Simulation summary

r2SCAN run on In-Ga-O in the amorphous phase (In:Ga at. ratio 2:1), In atom (bonded to 6 O; 3.77 Å from the defect) at an O vacancy (charge +2; the missing O was bonded to 2 In and 1 Ga; nearest metals Ga at 2.0 Å, In at 2.3 Å, In at 2.5 Å, Ga at 2.7 Å and In at 3.0 Å) (remark: not checked against measurements; a learned potential made the glass; without the cell's charged background, about 0.2 eV higher per unit of positive charge; with the core hole its sign may differ) finished: In 1s binding energy shift without final-state effects, relative to the In average in the defect-free film = 0.14 eV, In 1s binding energy shift in the initial-state approximation, relative to the same atom without the defect = 0.14 eV
r2SCAN run on In-Zn-O in the amorphous phase (In:Zn at. ratio 5:1), In atom (bonded to 6 O; to 5 O without the defect; 2.73 Å from the defect) at an O vacancy (charge +2; the missing O was bonded to 3 In and 1 Zn; nearest metals In at 2.2 Å, In at 2.3 Å, Zn at 2.7 Å, In at 2.7 Å and In at 3.4 Å) (remark: not checked against measurements; a learned potential made the glass; without the cell's charged background, about 0.2 eV higher per unit of positive charge; with the core hole its sign may differ) finished: In 1s binding energy shift without final-state effects, relative to the In average in the defect-free film = 0.34 eV, In 1s binding energy shift in the initial-state approximation, relative to the same atom without the defect = -0.01 eV